Computed values

At the r²SCAN level, yttrium heptatantalate (YTa$_{7}$O$_{19}$) in No. 188 shows a static dielectric constant κ of 39.
According to r²SCAN, with PBEsol+U's ε∞, Ba2CrNbO6 in P63/mmc has a static dielectric constant κ of 32.